Simulation summary

Formula	Case	Functional	Remark	Zinc-67 quadrupolar coupling C_Q [MHz]
amorphous InGaZnO4 of low density (4.75 g/cm³)	Zn atom (bonded to 4 O; 2.96 Å from the defect) at an O vacancy holding one H (charge -1; as H on metal; the missing O was bonded to 2 In and 1 Ga; nearest metals Ga at 1.7 Å, In at 2.6 Å, Ga at 3.2 Å, Zn at 3.3 Å and In at 3.5 Å)	HSE06 on r²SCAN geometries	such values missed their lab check; a learned potential made the glass; it may ionize in a larger cell; metals trap two of the electrons, and in HSE06 such forms are almost never as stable as charge +1	15.9